DFT results

Within optB88-vdW//r2SCAN+rVV10, tetrakis(dimethylamido)hafnium adsorbed on a full inhibitor layer of (dimethylamino)trimethylsilane (bound by SiMe3(NMe2) → SiC5H14N* + H*; 2.7 per nm²) on pristine Si–Co–Si trilayer-terminated CoSi2(111) (slab cell with a surface area of 1.10 nm²) (remark: not checked against measurements) is found to have a molecular adsorption energy (negative if bound) of -0.99 eV.